Computed values

regular near-interface Si–Si bond in SiO2/Si(001) model 3, depth 1.6 Å in Si (interface 1), 1 O + 3 Si coordination; HSE (remark: one site in one model; one charge is only metastable; this method missed its lab check); transition level above valence band of Si (+2/+1) -0.11 eV; transition level below conduction band of Si (+2/+1) 1.24 eV; transition level above valence band of amorphous SiO2 (+2/+1) 3.31 eV; transition level below conduction band of amorphous SiO2 (+2/+1) 4.16 eV; transition level above valence band of Si (+2/0) -0.56 eV; transition level below conduction band of Si (+2/0) 1.68 eV
Si dangling bond (backed by three Si) near the interface of HfO2/SiO2 on Si(001) (model 2), 0.8 Å deep in Si, interface 1, top SiO2/Si(001) interface; r²SCAN (remark: one site in one model; the same calculation in HSE06 failed its lab check); transition level above valence band of Si (0/-1) 0.55 eV
missing O atom near the interface of a HfO2 film on Si(001), HfO2 on the top face of Si(001), site bonded to 4 Hf in the amorphous HfO2, 3.8 Å from interface 1; r²SCAN (remark: one site in one model; one charge is only metastable; not converged with the cell's size; a lower structure may be missing; the same calculation in HSE06 missed its lab check); transition level above valence band of Si (+2/+1) 1.72 eV; transition level above valence band of Si (+2/0) 1.65 eV
interstitial hydrogen near the Si4O5N2/Si(001) heterointerface, interface 2, 2.5 Å deep in Si, 2 bonded Si neighbours when charged +1, 1 when charged -1; HISS (remark: one site in one model; its depth differs with its charge; the same calculation in HSE06 missed its lab check); transition level above valence band of Si (+1/-1) 0.99 eV
interstitial hydrogen near the Si3N4/Si(001) heterointerface, interface 1, 2.1 Å deep in Si, 1 bonded Si neighbours when charged +1, 1 when charged -1; r²SCAN (remark: one site in one model; its depth differs with its charge; the same calculation in HSE06 missed its lab check); transition level above valence band of Si (+1/0) 0.33 eV